- gas-phase ligand exchange Ru(C2H5)Cp(CO)2 + AlH(CH3)2 → RuHCp(CO)2 + Al(C2H5)(CH3)2: PW6B95-D3(BJ)//ωB97X-D3(BJ) (remark: not checked against measurements) Δ‡H at 298 K (singlet PES, referenced to separated reactants) 94.1 kJ mol⁻¹
- gas-phase reaction cyclo[CH2CH2CH2CH2CH2CH2CHCH] → cyclo[CH2CH2CH2CH2CHCHCHCH] + H2: PBE0-D3(BJ) (remark: the same calculation in ωB97M-V missed its lab check on main-group barriers) one-step enthalpy of activation, 298 K 255.0 kJ mol⁻¹, activation entropy at 298 K and 1 bar (one step) -11 J/(mol K)
- WO$_{2}$Cl$_{2}$ + SiH$_{4}$ → WO(SiH$_{3}$)(OH)Cl$_{2}$ (addition, gas phase): PBE0-D3(BJ)//ωB97X-D3(BJ) (remark: not checked against measurements) Δ‡H at 298 K (singlet PES, referenced to separated reactants) 143.0 kJ mol⁻¹
- gas-phase reaction Mg(NHMe)2 → MgH(NHMe) + HN=CH2: PBE0-D3(BJ) (remark: not checked against measurements; the saddle lies below the separated products) Δ‡H at 298 K (one step) 129.3 kJ mol⁻¹, entropy of activation at 298 K and 1 bar (one step) -10 J/(mol K)